{"formula": "alpha-GaN", "case": "pair made of an iron dopant on a gallium site and a beryllium dopant on a gallium site, charge -1, spin 5/2, about C1 symmetry", "xc": "hybrid DFT (HSE06)", "net unpaired spin on all beryllium atoms combined [electrons]": 0.01, "net unpaired spin on all iron atoms combined [electrons]": 4.13, "net unpaired spin on all gallium atoms combined [electrons]": 0.10, "net unpaired spin on all nitrogen atoms combined [electrons]": 0.76}